{"compound": "amorphous HfO2 with 6.7 OH per nm²", "system": "HfCl4 adsorbed on a full inhibitor layer of CF3COOH (bound by CF3COOH + OH* → C2O2F3* + H2O; 4.2 per nm²), less one molecule per cell,, 1.19 nm² cell, gas at 10 Pa", "method": "transition-state theory on HSE06-D3(BJ)//r2SCAN+rVV10", "remark": "not checked against measurements; one patch of a glass that a learned potential made; with estimated vibrations", "log₁₀ of the equilibrium fractional surface coverage of the undissociated molecule at 250 °C, reactions excluded": -6.7}
{"compound": "Cu2O(100) model of the Cu native oxide, with 5.6 bridging OH sites per nm²", "system": "tricarbonyl(trimethylenemethane)ruthenium adsorbed on a full inhibitor layer of acetylacetone (enol) (bound by Hacac + OH* → C5H7O2* + H2O; 2.8 per nm²), less one molecule per cell,, 10 Pa gas pressure, 1.43 nm² cell", "method": "transition-state theory on rev-vdW-DF2//r2SCAN+rVV10", "remark": "not checked against measurements; with estimated vibrations", "log₁₀ of the equilibrium fractional surface coverage of the undissociated molecule at 250 °C, reactions excluded": -9.5}
{"compound": "methyl-terminated amorphous SiO2 with residual OH (2.8 Si-CH3 and 1.4 OH per nm²), a model of SiOCH", "system": "HfI4 adsorbed, 10 Pa gas pressure, 1.45 nm² cell", "method": "transition-state theory on rev-vdW-DF2//r2SCAN+rVV10", "remark": "not checked against measurements; one patch of a glass that a learned potential made; the slab may have a lower form", "log₁₀ of the equilibrium fractional surface coverage of the undissociated molecule at 250 °C, reactions excluded": -7.8}
{"compound": "bare TiN(100) surface", "system": "tricarbonyl(cycloheptatriene)molybdenum adsorbed on a full inhibitor layer of acetic acid (bound by AcOH → C2H3O2* + ½ H2; 5.6 per nm²), 10 Pa gas pressure, 1.78 nm² cell", "method": "transition-state theory on rev-vdW-DF2//r2SCAN+rVV10", "remark": "not checked against measurements; with estimated vibrations", "log₁₀ of the equilibrium fractional surface coverage of the undissociated molecule at 250 °C, reactions excluded": -10.2}
{"compound": "bare (0001) face of ruthenium", "system": "tricarbonyl(1,3-cyclohexadiene)ruthenium adsorbed on a full inhibitor layer of butylphosphonic acid (bound by BuPO3H2 → PC4H10O3* + ½ H2; 5.7 per nm²), less one molecule per cell,, 10 Pa gas pressure, 1.57 nm² cell", "method": "transition-state theory on rev-vdW-DF2//r2SCAN+rVV10", "remark": "not checked against measurements; the reference layer relaxed to a lower form; with estimated vibrations", "log₁₀ of the equilibrium fractional surface coverage of the undissociated molecule at 250 °C, reactions excluded": -10.9}
{"compound": "bare (110) face of tungsten", "system": "(cyclopentadienyl)tris(dimethylamido)hafnium adsorbed on a full inhibitor layer of 1,3-dimethylimidazol-2-ylidene (bound by IMe → C5H7N2* + ½ H2; 3.4 per nm²), 10 Pa gas pressure, 1.48 nm² cell", "method": "transition-state theory on r2SCAN+rVV10", "remark": "not checked against measurements; with estimated vibrations", "log₁₀ of the equilibrium fractional surface coverage of the undissociated molecule at 250 °C, reactions excluded": -8.1}
{"compound": "β-Si3N4(0001) with 6.0 OH and 6.0 NH per nm²", "system": "MoO2Cl2 adsorbed on a full inhibitor layer of (dimethylamino)trimethylsilane (bound by SiMe3(NMe2) + H* → SiC3H9* + C2H7N; 2.0 per nm²), less one molecule per cell,, 1.50 nm² cell, gas at 10 Pa", "method": "transition-state theory on r2SCAN+rVV10", "remark": "not checked against measurements; the slab has a lower form; with estimated vibrations", "log₁₀ of the equilibrium fractional surface coverage of the undissociated molecule at 400 °C, reactions excluded": -7.2}
{"compound": "bare Cu(111)", "system": "RuO4 adsorbed on a full inhibitor layer of 1,2,4-triazole (bound by triazole → C2H2N3* + ½ H2; 5.4 per nm²), less one molecule per cell,, 1.48 nm² cell, gas at 10 Pa", "method": "transition-state theory on rev-vdW-DF2//r2SCAN+rVV10", "remark": "not checked against measurements; the inhibitors move aside, over an unknown barrier; with estimated vibrations", "log₁₀ of the equilibrium fractional surface coverage of the undissociated molecule at 250 °C, reactions excluded": 0.0}
{"compound": "a-Al2O3 slab with 7.2 surface OH per nm²", "system": "trimethylgallium adsorbed on a full inhibitor layer of (dimethylamino)trimethylsilane (bound by SiMe3(NMe2) + H* → SiC3H9* + C2H7N; 2.7 per nm²), 10 Pa gas pressure, 1.11 nm² cell", "method": "transition-state theory on optB88-vdW//r2SCAN+rVV10", "remark": "not checked against measurements; one patch of a glass that a learned potential made; the slab has a lower form; with estimated vibrations", "log₁₀ of the equilibrium fractional surface coverage of the undissociated molecule at 250 °C, reactions excluded": -5.5}
{"compound": "bare Mo(110)", "system": "MoO2Cl2 adsorbed on a full inhibitor layer of HCOOH (bound by HCOOH → CHO2* + ½ H2; 7.2 per nm²), less one molecule per cell,, 1.54 nm² cell, gas at 10 Pa", "method": "transition-state theory on rev-vdW-DF2//r2SCAN+rVV10", "remark": "not checked against measurements; with estimated vibrations", "log₁₀ of the equilibrium fractional surface coverage of the undissociated molecule at 400 °C, reactions excluded": -2.1}
{"compound": "a-TiO2 slab with 4.1 surface OH per nm²", "system": "MoO2Cl2 adsorbed on a full inhibitor layer of butanethiol (bound by BuSH + OH* → C4H9S* + H2O; 2.7 per nm²), 10 Pa gas pressure, 1.46 nm² cell", "method": "transition-state theory on ωB97M-V//r2SCAN+rVV10", "remark": "not checked against measurements; one patch of a glass that a learned potential made; with estimated vibrations", "log₁₀ of the equilibrium fractional surface coverage of the undissociated molecule at 400 °C, reactions excluded": -3.6}